compound	symmetry	theory	interband ε2 (3 eV)	interband ε2 (5 eV)
ZrNbSi	I4/mmm	r2SCAN	17	9.6